| formula | symmetry | theory | average bond length from B to its 3 closest atoms [Å] | average bond length from Al to its 3 closest atoms [Å] |
|---|---|---|---|---|
| monoclinic BiAlB$_{2}$O$_{6}$ | #5 | DFT-PBEsol | 1.377 | 1.747 |